With r2SCAN+rVV10, we obtain for C14H10BrN3O3S (P-1) a N 2p orbital occupancy per atom of 3.0, an occupied N 2p band center relative to the valence band maximum of -6.91 eV, a S 3p orbital occupancy per atom of 4.4, an occupied S 3p band center relative to the valence band maximum of -1.40 eV, a Br 4p orbital occupancy per atom of 5.0 and an occupied Br 4p band center relative to the valence band maximum of -2.46 eV. Calculations on Sc5CP2 (Pbam) with DFT (r2SCAN) yield a Sc 3d orbital occupancy per atom of 1.9, a Sc 3d-band center vs. EF (occupied states) of -2.09 eV, a C 2p orbital occupancy per atom of 3.4, a C 2p-band center vs. EF (occupied states) of -2.66 eV, a P 3p orbital occupancy per atom of 4.1 and a P 3p-band center vs. EF (occupied states) of -3.74 eV. With DFT (r2SCAN), we obtain for Pt9AuGa2 (P4/mmm) a Pt 5d orbital occupancy per atom of 9.0, a Pt 5d-band center vs. EF (occupied states) of -3.33 eV, an Au 5d orbital occupancy per atom of 9.6, an Au 5d-band center vs. EF (occupied states) of -4.37 eV, a Ga 4s orbital occupancy per atom of 1.2 and a Ga 4s-band center vs. EF (occupied states) of -7.30 eV. With DFT (r2SCAN), we obtain for Cu6GaGe (P-6m2) a Ge 4s orbital occupancy per atom of 1.6, a Ge 4s-band center vs. EF (occupied states) of -9.15 eV, a Ge 4p orbital occupancy per atom of 3.4 and a Ge 4p-band center vs. EF (occupied states) of -4.32 eV. Calculations on Ni7Si2Sb (I4/mmm) with DFT (r2SCAN) yield a Sb 5p orbital occupancy per atom of 3.6 and a Sb 5p-band center vs. EF (occupied states) of -5.25 eV. With r2SCAN+rVV10, we obtain for Cs2EuAt4 (I4/mmm) an At 6p orbital occupancy per atom of 5.5 and an occupied At 6p band center relative to the valence band maximum of -3.22 eV. Calculations on BaZnMnSe3 (Cmcm) with r2SCAN+rVV10 yield a Se 4p orbital occupancy per atom of 5.2 and an occupied Se 4p band center relative to the valence band maximum of -2.52 eV. Calculations on Mg4Pd2Ag (R-3m) with DFT (r2SCAN) yield a Pd 4d orbital occupancy per atom of 9.7, a Pd 4d-band center vs. EF (occupied states) of -3.14 eV, an Ag 4d orbital occupancy per atom of 9.9 and an Ag 4d-band center vs. EF (occupied states) of -5.44 eV. With DFT (r2SCAN), we obtain for Ni4Cu4Ga (I4/mmm) a Ga 4p orbital occupancy per atom of 2.7 and a Ga 4p-band center vs. EF (occupied states) of -4.43 eV. Calculations on La2CuAg (Amm2) with DFT (r2SCAN) yield a La 5d orbital occupancy per atom of 2.3, a La 5d-band center vs. EF (occupied states) of -1.57 eV, a La 4f orbital occupancy per atom of 0.1, a La 4f-band center vs. EF (occupied states) of -1.49 eV, a Cu 3d orbital occupancy per atom of 9.7 and a Cu 3d-band center vs. EF (occupied states) of -3.04 eV. With r2SCAN+rVV10, we obtain for Cs3Rb3MgCl8 (R-3m) a Cs 5p orbital occupancy per atom of 6.0, an occupied Cs 5p band center relative to the valence band maximum of -6.11 eV, a Rb 4p orbital occupancy per atom of 6.0, an occupied Rb 4p band center relative to the valence band maximum of -8.44 eV, a Cl 3p orbital occupancy per atom of 5.8 and an occupied Cl 3p band center relative to the valence band maximum of -0.66 eV. With DFT (r2SCAN), we obtain for NaTlBaO3 (C2/c) an O 2p orbital occupancy per atom of 5.1 and an occupied O 2p band center relative to the valence band maximum of -1.37 eV. Calculations on InGa2Sn (P4/mmm) with DFT (r2SCAN) yield an In 5s orbital occupancy per atom of 1.2, an In 5s-band center vs. EF (occupied states) of -4.59 eV, an In 5p orbital occupancy per atom of 1.7, an In 5p-band center vs. EF (occupied states) of -4.35 eV, a Ga 4s orbital occupancy per atom of 1.4 and a Ga 4s-band center vs. EF (occupied states) of -4.98 eV. With DFT (r2SCAN), we obtain for Cs2TlInF6 (Fm-3m) a Cs 5p orbital occupancy per atom of 5.9, an occupied Cs 5p band center relative to the valence band maximum of -6.66 eV, a Tl 6s orbital occupancy per atom of 1.8, an occupied Tl 6s band center relative to the valence band maximum of -2.00 eV, a Tl 6p orbital occupancy per atom of 0.4 and an occupied Tl 6p band center relative to the valence band maximum of -3.93 eV. With DFT (r2SCAN), we obtain for Y4Ni2AlGe4 (C2/m) an Y 4d orbital occupancy per atom of 2.2, an Y 4d-band center vs. EF (occupied states) of -2.47 eV, a Ni 3d orbital occupancy per atom of 8.9, a Ni 3d-band center vs. EF (occupied states) of -1.90 eV, an Al 3p orbital occupancy per atom of 2.1 and an Al 3p-band center vs. EF (occupied states) of -2.84 eV. With DFT (r2SCAN), we obtain for Zr3NbAl2 (P-3m1) a Zr 4d orbital occupancy per atom of 3.1, a Zr 4d-band center vs. EF (occupied states) of -1.52 eV, a Nb 4d orbital occupancy per atom of 4.3, a Nb 4d-band center vs. EF (occupied states) of -1.33 eV, an Al 3p orbital occupancy per atom of 2.3 and an Al 3p-band center vs. EF (occupied states) of -2.00 eV.